{"formula": "FeGe16O48PSi6", "sg": "P1", "case": "(101) facet", "xc": "r2SCAN", "remark": "perhaps lowered by a distortion", "E_surf [J/m²]": 1.31}
{"formula": "Mg5N8Re2", "sg": "Pm", "xc": "r2SCAN", "V/N [A^3/atom]": 13.8}